SrPdO3 [P6322] by LDA => calculated minimum direct energy gap 1.826 eV
KNa2Au3SbP [R3m] by r2SCAN+rVV10 => calculated minimum direct energy gap 0.516 eV